First-principles data

When gallium telluride (Ga$_2$Te$_5$) [I4/m] (+1.2% [001]/[110] shear strain) is calculated with PET-MAD-S 1.6 (machine-learned potential), the energy relative to the unstrained cell is 0.244 meV/atom and the shear stress is 0.189 GPa.

We ran r2SCAN on SnGe4Se4Te [R3m] (-0.75% biaxial strain in the (0001) plane) and found that its lowest optical phonon at the zone centre (negative if imaginary) is 33.34 cm⁻¹.

When ordered Sc$_{0.4}$Ga$_{0.2}$Al$_{0.4}$N [R3m] is calculated with HSE06, the formation energy is -1.31 eV/atom.

When ordered Sc$_{0.5}$In$_{0.5}$N [P-4m2] is calculated with TASK, the hole mass (harmonic mean over directions) is 1.202 m_e.

When Pt$_2$PbSrBa$_2$O$_6$ [Cm] is calculated with r2SCAN (remark: doubtful), the electron effective mass is 0.42 m_e.

We ran PET-MAD-S 1.6 (machine-learned potential) on LuK$_3$BrCl$_5$ [P1] (remark: without LO-TO splitting) and found that its highest zone-center phonon is 256 cm-1.

We ran SevenNet-0 (machine-learned potential) on LaSeF [R-3m] (remark: without LO-TO splitting) and found that its highest zone-center phonon is 326 cm-1.

We ran r2SCAN+D3(BJ) on SnBaLiNaO$_4$ [I-4] and found that its static dielectric constant is 9.6.

When the Nb-Co-Ni compound NbCo$_2$Ni [P4/mmm] is calculated with r2SCAN+rVV10, the volume is 11.8 Å³/atom.

We ran PBEsol on beryllium mercury sulfide (BeHgS$_2$) [Pmn2$_1$] and found that its formation energy is -0.59 eV/atom.

When cesium lithium silver fluoride (Cs$_2$LiAg$_3$F$_6$) [C2] (keeping the Cs$_2$Na$_3$LiF$_6$ lattice) is calculated with HISS, the computed smallest direct gap is 4.299 eV.

When cesium potassium actinium telluride (CsK$_2$Ac$_3$Te$_6$) [C2/m] is calculated with AK13, the mean electronic relative permittivity is 4.404 and the long-wavelength refractive index (mean over directions) is 2.099.